Computed values

## PbHfNP [No. 160], nanosheet, 1 ML
PBE+D3(BJ) results
ΔE_f: -0.51 eV/atom

## vanadium mononitride [No. 186]
DFT-PBE results
remark: doubtful: it includes the strain energy of another functional's geometry
ΔE_f: -0.83 eV/atom
experiment: VN (Fm-3m): formation enthalpy -52 kcal/mol (298 K)

## ordered MgSn0.5Ge0.5O3 [No. 146]
DFT-PBEsol results
ΔE_f: -2.15 eV/atom

## Zr4NbN5 [No. 12]
DFT-PBE results
ΔE_f: -1.61 eV/atom